Calculated properties

With r²SCAN + SOC, we obtain for Ca2CeF8 (#12) a spin splitting of the valence band of 0.00 meV, a spin-splitting parameter α of the valence band of 0.00 eV Å, a SOC-induced conduction-band spin splitting of 0.00 meV and a conduction band spin splitting parameter α<sub>c</sub> of 0.00 eV Å.
Calculations on Ba2Pt9Al16 (Immm) with r2SCAN yield an unscreened intraband plasma energy of 4.22 eV, a lowest of the three principal unscreened plasma energies of 2.18 eV, an energy of the lowest plasmon mode of 16.48 eV, a LSPR quality factor −ε′/ε″ (λ = 633 nm) of 0.47, a solar energy absorption of an opaque layer of 39 % and a visible light transmission (VLT) through a 10 nm film of 38 %.
Calculations on BaAlSn<sub>2</sub> (Cmcm, no. 63) with r2SCAN yield an average Bader volume of Ba of 29.7 Å3, an average Bader volume of Al of 16.0 Å3 and an average Bader volume of Sn of 38.2 Å3.
With r²SCAN+rVV10, we obtain for KAmS<sub>2</sub> (R-3m, no. 166) a V<sub>zz</sub> at the K nucleus of -1.50 ×10²¹ V/m², a η<sub>Q</sub>(K) of 0.00, a K quadrupolar coupling magnitude of 2.18 MHz, a highest K NQR frequency of 1.09 MHz, a V<sub>zz</sub> at the S nucleus of 1.11 ×10²¹ V/m² and a η<sub>Q</sub>(S) of 0.00.